When Zn3CdMg2O6 [P3m1, #156] ((11-20) in-plane biaxial strain of -2.4%) is calculated with r2SCAN+D4, the theoretical energy gap is 2.02 eV.

We ran PBE+D3 on Hg4ZnS5 [R3m] (-0.8% biaxial strain in the (10-10) plane) and found that its theoretical energy gap is 0.00 eV.

We ran r²SCAN on In3AlSc2N6 [C2/m, #12] (+3.38% shear deformation between [100] and [010]) and found that its theoretical energy gap is 2.37 eV.

When rutile hafnium(IV) oxide is calculated with LDA (VWN), the theoretical energy gap is 3.74 eV. Experimentally, HfO2 (phase not stated) has a band gap of 5.68 eV.

We ran GW (G0W0 from PBEsol) on barium monosulfide [P6_3/mmc, #194] (uniaxial strain ε = +1.6% along [1-100]) and found that its theoretical energy gap is 3.66 eV. As measured, unstrained BaS (Fm-3m) has a band gap of 3.78 eV.

We ran HSE on Ti2ZrBa3O9 [P4/mmm, #123] (+1.5% shear deformation between [100] and [001]) and found that its theoretical energy gap is 3.25 eV.

When langasite-type Sr3Ga3Si2TaO14 is calculated with HSE, the theoretical energy gap is 5.84 eV.

We ran HSE on a two-dimensional crystal of TiHf2S3Se3 and found that its theoretical energy gap is 1.14 eV.

We ran r2SCAN+SOC on LaOH [Fddd] (at 6 GPa) and found that its theoretical energy gap is 2.56 eV.

We ran LDA on ordered Mg0.5Hg0.5S [R3m, #160] and found that its theoretical energy gap is 0.68 eV.

We ran r²SCAN on ordered SnSe0.25Te0.75 [P4/mmm, #123] and found that its theoretical energy gap is 0.00 eV.

We ran HSE on B2NP [Cm] (+2.4% uniaxial strain along [001]) and found that its theoretical energy gap is 0.00 eV.

We ran r²SCAN on Sc3Y2GaN6 [R3] and found that its theoretical energy gap is 1.53 eV.

When PbSnBr4 [P2/m, #10] (+1.8% shear deformation between [010] and [001]) is calculated with HSE06@PBE, the theoretical energy gap is 2.73 eV.

When ordered AlP0.5Sb0.5 [R3m, #160] is calculated with HSEsol, the theoretical energy gap is 0.97 eV.

When 3C-SiC [F-43m] (+1% biaxial strain in the (001) plane) is calculated with GW (G0W0 from PBE), the theoretical energy gap is 2.05 eV. As measured, unstrained SiC (zincblende, F-43m) has a band gap of 2.42 eV (300 K, indirect).